Computed values

## Ca3SnTe4 in I-42m
PBEsol results
isotropic shear modulus μ (Hill approximation): 1.41 GPa
aggregate Young's modulus Y (VRH): 4.15 GPa
elastic tensor component C11: 28.29 GPa
elastic tensor component C12: 25.51 GPa
elastic tensor component C13: 25.62 GPa

## monoclinic AgAuRb₂S₂ in C2/m
PET-OMAD-S (machine-learned potential) results
isotropic shear modulus μ (Hill approximation): 5.38 GPa
aggregate Young's modulus Y (VRH): 14.44 GPa
Voigt-Reuss-Hill Poisson ratio ν_VRH: 0.343
polycrystalline P-wave velocity: 2.234 km/s
polycrystalline transverse sound velocity: 1.091 km/s
elastic-constant Debye temperature T_D: 113.7 K

## orthorhombic Al₃InSb₂As₂ in Amm2
PBEsol results
isotropic shear modulus μ (Hill approximation): 30.09 GPa
aggregate Young's modulus Y (VRH): 76.93 GPa
Voigt-Reuss-Hill Poisson ratio ν_VRH: 0.278
empirically estimated Vickers hardness: 4.543 GPa
polycrystalline P-wave velocity: 4.662 km/s

## BaMgAs2 in P-6m2
SevenNet-0 (machine-learned potential) results
isotropic shear modulus μ (Hill approximation): 12.31 GPa
aggregate Young's modulus Y (VRH): 33.46 GPa
elastic tensor component C11: 58.29 GPa
elastic tensor component C12: 29.21 GPa
elastic tensor component C13: 28.02 GPa
elastic tensor component C33: 68.19 GPa

## monoclinic Cd₂ZnMgSTe₃ in Pm
PET-MAD-S 1.6+D3(BJ) (machine-learned potential) results
isotropic shear modulus μ (Hill approximation): 16.28 GPa
aggregate Young's modulus Y (VRH): 43.61 GPa
maximum zone-centre phonon frequency ω_max of the modelled cell: 322.2 cm⁻¹
ΔH_mix relative to MgZn₃STe₃ (Pm) and MgCd₃STe₃ (Pm): 3.079 meV atom⁻¹
Voigt-Reuss-Hill Poisson ratio ν_VRH: 0.339
polycrystalline P-wave velocity: 3.627 km/s

## hexagonal ZnNi₂Y in P6₃/mmc
SevenNet-0 (machine-learned potential) results
isotropic shear modulus μ (Hill approximation): 28.53 GPa
aggregate Young's modulus Y (VRH): 78.15 GPa
elastic tensor component C11: 134.2 GPa
elastic tensor component C12: 91.72 GPa
elastic tensor component C13: 77.59 GPa
elastic tensor component C33: 136.7 GPa

## tetragonal Ti₂Ba₃Te₆ in I4/mmm
MACE-MPA-0 (machine-learned potential) results
isotropic shear modulus μ (Hill approximation): 12.09 GPa
aggregate Young's modulus Y (VRH): 32.17 GPa
elastic tensor component C11: 54.85 GPa
elastic tensor component C12: 23.38 GPa
elastic tensor component C13: 18.42 GPa
elastic tensor component C33: 54.05 GPa

## monoclinic Cd₄Mg₂S₃Se₃ in P2/m
SevenNet-0 (machine-learned potential) results
isotropic shear modulus μ (Hill approximation): 26.10 GPa
aggregate Young's modulus Y (VRH): 69.10 GPa
Voigt-Reuss-Hill Poisson ratio ν_VRH: 0.324
polycrystalline P-wave velocity: 4.330 km/s
polycrystalline transverse sound velocity: 2.209 km/s
elastic-constant Debye temperature T_D: 265.0 K

## monoclinic SnKFI₂ in P2₁/m
SevenNet-l3i5+D3(BJ) (machine-learned potential) results
remark: doubtful: it relaxed to a cell whose proportions differ from the given one's by over 8%
isotropic shear modulus μ (Hill approximation): 6.86 GPa
aggregate Young's modulus Y (VRH): 17.74 GPa
Voigt-Reuss-Hill Poisson ratio ν_VRH: 0.293

## Al4InNAs4 in Imm2
MACE-MPA-0 (machine-learned potential) results
isotropic shear modulus μ (Hill approximation): 31.26 GPa
aggregate Young's modulus Y (VRH): 82.81 GPa
maximum zone-centre phonon frequency ω_max of the modelled cell: 637.3 cm⁻¹
ΔH_mix relative to In₅NAs₄ (Imm2) and Al₅NAs₄ (Imm2): -3.431 meV atom⁻¹
Voigt-Reuss-Hill Poisson ratio ν_VRH: 0.324
polycrystalline P-wave velocity: 5.389 km/s

## chalcopyrite GaCuS₂
PBEsol results
isotropic shear modulus μ (Hill approximation): 37.99 GPa
aggregate Young's modulus Y (VRH): 99.54 GPa
elastic tensor component C11: 118.4 GPa
elastic tensor component C12: 71.46 GPa
elastic tensor component C13: 71.93 GPa
elastic tensor component C33: 119.0 GPa

## rhombohedral GaNi₂Y in R3̄m
SevenNet-l3i5 (machine-learned potential) results
isotropic shear modulus μ (Hill approximation): 37.59 GPa
aggregate Young's modulus Y (VRH): 100.2 GPa
elastic tensor component C11: 179.6 GPa
elastic tensor component C12: 90.68 GPa
elastic tensor component C13: 62.52 GPa
elastic tensor component C33: 128.5 GPa

## tetragonal Zn₂CdBe₂Te₅ in I4̄m2
PET-MAD-S 1.6 (machine-learned potential) results
isotropic shear modulus μ (Hill approximation): 25.66 GPa
aggregate Young's modulus Y (VRH): 65.32 GPa
elastic tensor component C11: 87.76 GPa
elastic tensor component C12: 18.02 GPa
elastic tensor component C13: 36.44 GPa
elastic tensor component C33: 74.60 GPa

## tetragonal Nb₄C₃N in P4/mmm
PET-MAD-S 1.6 (machine-learned potential) results
isotropic shear modulus μ (Hill approximation): 118.2 GPa
aggregate Young's modulus Y (VRH): 305.0 GPa
elastic tensor component C11: 383.0 GPa
elastic tensor component C12: 242.5 GPa
elastic tensor component C13: 101.6 GPa
elastic tensor component C33: 527.9 GPa

## rhombohedral TlBa₂IO₆ in R3̄
MACE-MPA-0 (machine-learned potential) results
isotropic shear modulus μ (Hill approximation): 10.30 GPa
aggregate Young's modulus Y (VRH): 29.47 GPa
Voigt-Reuss-Hill Poisson ratio ν_VRH: 0.431
polycrystalline P-wave velocity: 3.622 km/s
polycrystalline transverse sound velocity: 1.265 km/s
elastic-constant Debye temperature T_D: 163.0 K

## tetragonal V₄Ti₄C₃N in I4mm
MACE-MPA-0 (machine-learned potential) results
isotropic shear modulus μ (Hill approximation): 128.8 GPa
aggregate Young's modulus Y (VRH): 326.3 GPa
elastic tensor component C11: 460.2 GPa
elastic tensor component C12: 141.0 GPa
elastic tensor component C13: 135.2 GPa
elastic tensor component C33: 365.7 GPa